Computed values

At the r²SCAN+D3(BJ) level, MgGeO3 in P21/m, #11 (under uniaxial strain of -3% in the [010] direction) shows a CBM effective mass of 0.39 m_0. According to TASK, HgPbCs2Cl6 in Fm-3m, #225 (under uniaxial strain of -2.4% in the [111] direction) (remark: doubtful) has a CBM effective mass of 0.31 m_0. According to BLYP, ferroelectric orthorhombic ZrO2 (+3% [010]/[100] shear strain) (remark: doubtful) has a CBM effective mass of 1.84 m_0. At the r²SCAN+rVV10 level, Sn4TeS7 in P3m1, #156 (+3% biaxial strain parallel to (0001)) shows a CBM effective mass of 0.46 m_0. According to BEEF-vdW, GaBN2 in P-6m2, #187 (remark: doubtful: it relaxed to a cell whose proportions differ from the given one's by over 8%) has a CBM effective mass of 1.05 m_0. According to HSE, CdAuKS2 in P2/c, #13 (under uniaxial strain of +0.5% in the [100] direction) has a CBM effective mass of 0.41 m_0. At the DFT-LDA level, Sn3Ge3Cl16 in P1, #1 (under uniaxial strain of +3% in the [100] direction) shows a CBM effective mass of 1.30 m_0. According to r²SCAN, Al3GaInSb5 in R3m, #160 (ordered, space group R3m, 21% unlike pairs) has a CBM effective mass of 0.07 m_0.